Simulation summary

According to PBEsol ΔSCF on r2SCAN+rVV10 geometries, a C atom (bonded to 2 H, C and Zn) of intact adsorbed ZnEt2 on bare, unpassivated NiSi(010) (space group No. 62, Pnma setting, b shortest) (adsorbed at an areal density of 0.44/nm²) (remark: its lab check passed, but had no case like this; the thin slab distorts; the surface is metastable, as it has a lower form; at best metastable, as a reacted form is lower) has a C 1s core-level binding energy (CLBE, Fermi-level reference, aligned to one measured peak) of 283.33 eV.
According to PBEsol ΔSCF on r2SCAN+rVV10 geometries, a C atom (in CO; bonded to O, and to O and C of the surface) of reacted CO (turned into C2H3O (with CH3 from the slab, on O)) on α-cristobalite SiO2(101) with 4.9 OCH3 per nm² (coverage 0.61 per nm²) (remark: its lab check passed, but had no case like this; other products may be lower; less sure, as electrons probably drifted into a level that the hole pulls down) has a C 1s binding energy (referenced to the vacuum level of the adsorbate-free surface, calibrated to one measured line) of 293.61 eV.
According to PBEsol ΔSCF on r2SCAN+rVV10 geometries, a C atom (in C8H19N2Ta; bonded to 2 H, N and C; C-N 1.47 Å, C-C 1.52 Å) of the adsorbed product of the step O-H* + O-Ta(NtBu)(NEt2)2* → (O)2Ta(NtBu)(NEt2)* + HNEt2 (earlier: Ta(NtBu)(NEt2)3 binds at O-H and loses NEt2 as HNEt2) on amorphous Ta2O5 with 4.7 OH groups/nm² (adsorbed at an areal density of 0.79/nm²) (remark: its lab check passed, but had no case like this; one small patch, and a learned potential made the glass; the surface is metastable, as it has a lower form; the product may have lower forms) has a C 1s binding energy (referenced to the vacuum level of the adsorbate-free surface, calibrated to one measured line) of 290.02 eV.
According to r2SCAN ΔSCF on r2SCAN+rVV10 geometries, a C atom (in C10H14CuO4; bonded to 3 H and C; one of 4 alike) of the adsorbed product of the step Cu(acac)2 → Cu(acac)* + acac* on uncovered (111) face of copper (adsorbed at an areal density of 1.14/nm²) (remark: its lab check passed, but had no case like this; the product may have lower forms; the hole is probably overscreened in this small cell) has a C 1s core-level binding energy (CLBE, Fermi-level reference, aligned to one measured peak) of 284.90 eV.
At the PBEsol ΔSCF on r2SCAN+rVV10 geometries level, a C atom (in CH3; bonded to 3 H, and to Si of the surface) of reacted GaMe3 (split into C2H6Ga (on Ge) and CH3 (on Si)) on Si0.5Ge0.5(100)-p(2×2) (clean, asymmetric-dimer model) (adsorbed at an areal density of 0.82/nm²) (remark: its lab check passed, but had no case like this; one random arrangement of the alloy; other products may be lower) shows a C 1s binding energy (referenced to the vacuum level of the adsorbate-free surface, calibrated to one measured line) of 288.80 eV.
At the HSE06 ΔSCF on r2SCAN+rVV10 geometries level, a C atom (bonded to 3 H and C) of intact adsorbed Si(nPr)Cl3 on monoclinic ZrO2(-111) hydroxylated to 4.5 bridged OH groups/nm² (adsorbed at an areal density of 0.75/nm²) (remark: its lab check passed, but had no case like this; partly dissociated, with a bond stretched by over 18%; at best metastable, as a reacted form is lower; a bond of the surface opens) shows a C 1s binding energy (referenced to the vacuum level of the adsorbate-free surface, calibrated to one measured line) of 289.31 eV.
According to r2SCAN ΔSCF on r2SCAN+rVV10 geometries, a C atom (in C2H5Zn; bonded to 2 H, C and Zn) of the adsorbed product of the step O-H* + ZnEt2 → O-ZnEt* + C2H6 on amorphous HfO2 with 6.7 OH groups/nm² (adsorbed at an areal density of 0.84/nm²) (remark: its lab check passed, but had no case like this; one small patch, and a learned potential made the glass; the product may have lower forms) has a C 1s binding energy (referenced to the vacuum level of the adsorbate-free surface, calibrated to one measured line) of 288.36 eV.
According to HSE06 ΔSCF on r2SCAN+rVV10 geometries, a C atom (bonded to H and 2 C, and to Ti of the surface) of intact adsorbed pyrrole on bare (101) surface of anatase TiO2 (adsorbed at an areal density of 0.86/nm²) has a C 1s binding energy (referenced to the vacuum level of the adsorbate-free surface, calibrated to one measured line) of 289.62 eV.
According to r2SCAN ΔSCF on r2SCAN+rVV10 geometries, a C atom (bonded to 2 H, N and C; C-N 1.45 Å, C-C 1.53 Å) of intact adsorbed Zr(NEtMe)4 on bare Ru(0001) (coverage 0.63 per nm²) (remark: its lab check passed, but had no case like this; the hole is probably overscreened in this small cell; a charge-transfer final state, so the main line may lie higher) has a C 1s core-level binding energy (CLBE, Fermi-level reference, aligned to one measured peak) of 286.10 eV.
At the PBEsol ΔSCF on r2SCAN+rVV10 geometries level, a C atom (in C2H6InO; bonded to 2 H, C and In) of the adsorbed product of the step O-InEt2* + H2O → O-InEt(OH)* + C2H6 (earlier: InEt3 binds at O-H and loses Et as C2H6) on hydroxylated wz-ZnO(0001) (5.6 μ-OH nm⁻²) (adsorbed at an areal density of 0.92/nm²) (remark: its lab check passed, but had no case like this; the slab has an unscreened polarization field; the slab's own field lowers the top's lines by roughly 0.2 eV against the substrate's; the product may have lower forms) shows a C 1s binding energy (referenced to the vacuum level of the adsorbate-free surface, calibrated to one measured line) of 287.86 eV.
According to HSE06 ΔSCF on r2SCAN+rVV10 geometries, a C atom (in CH3; bonded to 3 H, and to Si of the surface) of reacted AlMe3 (split into C2H6Al (on Si) and CH3 (on Si)) on clean Si(111)(2×2), adatom–rest-atom model (adsorbed at an areal density of 0.65/nm²) (remark: its lab check passed, but had no case like this; the real surface's full reconstruction is left out; other products may be lower) has a C 1s binding energy (referenced to the vacuum level of the adsorbate-free surface, calibrated to one measured line) of 288.52 eV.
At the HSE06 ΔSCF on r2SCAN+rVV10 geometries level, a C atom (in CH3; bonded to 3 H, and to Al of the surface) of reacted SiMe3(NMe2) (split into C4H12NSi (on Al and O) and CH3 (on Al)) on bare a-Al2O3 surface (adsorbed at an areal density of 0.90/nm²) (remark: its lab check passed, but had no case like this; one small patch, and a learned potential made the glass; other products may be lower) shows a C 1s binding energy (referenced to the vacuum level of the adsorbate-free surface, calibrated to one measured line) of 289.05 eV.
At the r2SCAN ΔSCF on r2SCAN+rVV10 geometries level, a C atom (bonded to 2 H, N and C; one of 2 alike) of intact adsorbed HNEt2 on uncovered (110) face of molybdenum (adsorbed at an areal density of 0.89/nm²) (remark: its lab check passed, but had no case like this) shows a C 1s core-level binding energy (CLBE, Fermi-level reference, aligned to one measured peak) of 286.05 eV.
According to RPBE ΔSCF on r2SCAN+rVV10 geometries, a C atom (in CH3; bonded to 3 H, and to Si and Co of the surface) of reacted InMe3 (split into CH3In (on Co and Si), CH3 (on Co and Si) and CH3 (on Si)) on uncovered (111) face of CoSi2 with a terminal silicon–cobalt–silicon trilayer (adsorbed at an areal density of 0.91/nm²) (remark: its lab check passed, but had no case like this; other products may be lower) has a C 1s core-level binding energy (CLBE, Fermi-level reference, aligned to one measured peak) of 283.93 eV.
At the PBEsol ΔSCF on r2SCAN+rVV10 geometries level, a C atom (bonded to 2 H, C and Al, and to Si of the surface) of intact adsorbed AlEt3 on bare β-Si3N4(0001) (coverage 0.67 per nm²) (remark: its lab check passed, but had no case like this; the surface is metastable, as it has a lower form; at best metastable, as a reacted form is lower) shows a C 1s binding energy (referenced to the vacuum level of the adsorbate-free surface, calibrated to one measured line) of 290.55 eV.
At the PBEsol ΔSCF on r2SCAN+rVV10 geometries level, a C atom (in C4H12NSi; bonded to 2 H, N and C; one of 2 alike) of the adsorbed product of the step Ge-H* + SiH2(NEt2)2 → Ge-SiH2(NEt2)* + HNEt2 on dimerized Ge(100) (2×1) with a monolayer of H, one on each dimer atom (adsorbed at an areal density of 0.78/nm²) (remark: its lab check passed, but had no case like this; the product may have lower forms) shows a C 1s binding energy (referenced to the vacuum level of the adsorbate-free surface, calibrated to one measured line) of 290.52 eV.
At the HSE06 ΔSCF on r2SCAN+rVV10 geometries level, a C atom (in CH6AlN2; bonded to 3 H and Al) of the adsorbed product of the step N-AlMe2* + N2H4 → N-AlMe(NHNH2)* + CH4 (earlier: AlMe3 monomer binds at N-H and loses Me as CH4) on AlN(10-10) with coadsorbed NH2 and H, one on each first-layer Al and N atom, respectively (adsorbed at an areal density of 1.08/nm²) (remark: its lab check passed, but had no case like this; the product may have lower forms) shows a C 1s binding energy (referenced to the vacuum level of the adsorbate-free surface, calibrated to one measured line) of 287.87 eV.
At the RPBE ΔSCF on r2SCAN+rVV10 geometries level, a C atom (bonded to H, 2 C and Zr; one of 5 alike) of intact adsorbed ZrCp(NMe2)3 on uncovered (111) face of aluminum (adsorbed at an areal density of 0.91/nm²) (remark: its lab check passed, but had no case like this; partly dissociated, with a bond stretched by over 18%) shows a C 1s core-level binding energy (CLBE, Fermi-level reference, aligned to one measured peak) of 285.02 eV.
According to PBEsol ΔSCF on r2SCAN+rVV10 geometries, a C atom (in CH3; bonded to 3 H, and to Ga of the surface) of reacted SiHMe3 (split into C2H7Si (on N) and CH3 (on Ga)) on pristine GaN(10-10) (adsorbed at an areal density of 1.01/nm²) (remark: its lab check passed, but had no case like this; other products may be lower) has a C 1s binding energy (referenced to the vacuum level of the adsorbate-free surface, calibrated to one measured line) of 288.64 eV.
At the PBEsol ΔSCF on r2SCAN+rVV10 geometries level, a C atom (in C5H16NSi, which has no bond to the surface; bonded to 3 H and Si; C-Si 1.86 Å) of reacted SiMe3(NMe2) (turned into C5H16NSi (with H from the slab, with no bond to the surface)) on GaAs(100)-(2×2), ending in As dimers with one H each (coverage 0.78 per nm²) (remark: its lab check passed, but had no case like this; other products may be lower) shows a C 1s binding energy (referenced to the vacuum level of the adsorbate-free surface, calibrated to one measured line) of 290.79 eV.
According to r2SCAN ΔSCF on r2SCAN+rVV10 geometries, a C atom (bonded to H, 2 C and Mg; one of 4 alike) of intact adsorbed MgCp2 on distorted, bare (100) slab of cubic TaN (adsorbed at an areal density of 0.65/nm²) (remark: its lab check passed, but had no case like this; the thin slab distorts; the surface is metastable, as it has a lower form; partly dissociated, with a bond stretched by over 18%; the slab is probably too thin, so it may be 0.4 eV off) has a C 1s core-level binding energy (CLBE, Fermi-level reference, aligned to one measured peak) of 285.23 eV.
According to r2SCAN ΔSCF on r2SCAN+rVV10 geometries, a C atom (bonded to 3 F and C; one of 2 alike) of intact adsorbed hexafluoroacetylacetone (enol) on pristine Cu2O(111) (adsorbed at an areal density of 0.81/nm²) (remark: its lab check passed, but had no case like this; another termination may be more stable; the surface is metastable, as it has a lower form; includes a rearrangement of the slab; at best metastable, as a reacted form is lower; less sure, as electrons probably drifted into a level that the hole pulls down) has a C 1s binding energy (referenced to the vacuum level of the adsorbate-free surface, calibrated to one measured line) of 296.83 eV.
According to r2SCAN ΔSCF on r2SCAN+rVV10 geometries, a C atom (bonded to 3 H and C; one of 6 alike) of intact adsorbed SiH2(NHtBu)2 on pristine MgO(100) (adsorbed at an areal density of 0.71/nm²) (remark: its lab check passed, but had no case like this) has a C 1s binding energy (referenced to the vacuum level of the adsorbate-free surface, calibrated to one measured line) of 289.30 eV.
According to r2SCAN ΔSCF on r2SCAN+rVV10 geometries, a C atom (in C4H10AlO; bonded to 3 H and Al) of the adsorbed product of the step O-H* + AlMe2(OiPr) → O-AlMe(OiPr)* + CH4 on OH-covered β-Ga2O3(010) (terminal hydroxyl density 5.8 nm⁻², bridging hydroxyl density 5.8 nm⁻²) (adsorbed at an areal density of 0.73/nm²) (remark: its lab check passed, but had no case like this; the product may have lower forms) has a C 1s binding energy (referenced to the vacuum level of the adsorbate-free surface, calibrated to one measured line) of 288.32 eV.